First-principles data

## ordered InSe₀.₅S₀.₅ (Cm), freestanding sheet, 1L
PBE+D3(BJ) results
calculated band gap E_g: 1.73 eV

## Ti₂TaHfO₈ (C2/m)
DFT (PBEsol) results
E_form: -3.17 eV atom⁻¹

## (110) rock salt AlN surface, t_film = 4.3 Å
r2SCAN meta-GGA results
average distance from each atom to its closest neighbor: 1.973 Å
distance between the top and bottom atomic planes of the slab: 2.773 Å
separation of the closest pair of atoms: 1.956 Å

## Zr₄CN₃ (C2/m)
r²SCAN+D3(BJ) results
remark: doubtful: the average over energy may be far from the value at the Fermi level itself, and can even change the other way
electronic density of states near the Fermi level (within about 0.4 eV): 0.256 states/eV per atom

## (001) ordered Ge₀.₂₅Si₀.₇₅ surface (P2/m), 20.1 Å thick hydrogen-passivated film
PBE0@PBE results
calculated minimum vertical band gap: 1.827 eV

## BiSbSeTe₂ (R3m), Sb-site Hf (Hf_Sb), 1/7 substitution
rev-vdW-DF2 results
calculated largest gap near E_F: 0.388 eV
calculated HOMO-LUMO gap: 0.000 eV

## (001) PdCoGe₂ surface (P2₁), t_film = 9.7 Å
DFT (PBEsol) results
average distance from each atom to its closest neighbor: 2.408 Å
distance between the top and bottom atomic planes of the slab: 7.897 Å
separation of the closest pair of atoms: 2.333 Å

## CdZn4S5 (R3m)
DFT (PBEsol) results
remark: without LO-TO splitting
highest Γ-point phonon frequency: 344 1/cm

## InGa2PAs2 (Imm2), (100) surface, 8.1 Å film
HSE06@PBE results
electron affinity χ: 3.68 eV

## Sb₂SSeTe (R3m)
PBE+D3(BJ) results
length of lattice vector a: 4.061 Å
cell length c: 28.33 Å

## MgZn2-type Ni₃W₂Si, W-site Nb (Nb_W), doped with 25% niobium
DFT (PBE) results
electronic density of states near the Fermi level (within about 0.4 eV): 1.054 states/eV per atom

## (112̄0) AlIn₂PAs₂ surface (P3m1), t_film = 8.4 Å
revPBE results
E_vac − E_VBM: 5.09 eV

## InGaN2 (P-4m2)
DFT (PBE) results
density: 6.418 g/cc
average distance from each atom to its closest neighbor: 2.037 Å
average distance between Ga and its 4 nearest neighbours: 1.997 Å
average distance between In and its 4 nearest neighbours: 2.159 Å

## RuB₂ (Pmmn)
DFT-LDA results
electronic density of states near the Fermi level (within about 0.4 eV): 0.259 states/eV per atom

## ordered W₀.₅Mo₀.₅Se₂ (Pmmn), neutral missing W atom (V_W), 24-site supercell, all Δμ = 0 relative to the elemental phases
PET-OMat-S (machine-learned potential) results
remark: doubtful: it includes the strain energy of another functional's geometry
ΔE_f: 4.26 eV

## (112̄0) NaYOS surface (P3m1), t_film = 4.2 Å
DFT (PBEsol) results
electron affinity χ: 2.20 eV